formula & space group & system & theory & result \\
\hline
Al5PSb4(11-20) surface & R3m & d_slab = 4.3 Å & hybrid DFT (HSE06) & γ_surf 0.49 J m⁻² \\
TaTiAl2 & P4/mmm & - & DFT (r2SCAN) & lattice constant a 2.816 Å; unit-cell parameter c 24.70 Å; crystallographic density Dx 7.194 g/cm3; average nearest-neighbor distance ⟨dNN⟩ 2.816 Å; average distance from Ta to its 12 nearest neighbors 2.860 Å \\
Zr3InB & Pm-3m & carbon-on-boron substitution (C_B), 25% C doping & OFR2 & density of states N(E) averaged over approximately EF ± 0.4 eV 0.551 states/eV per atom \\
Mg2InN(11-20) surface & P63/mmc & d_slab = 8.0 Å & DFT (PBEsol) & workfunction 3.87 eV \\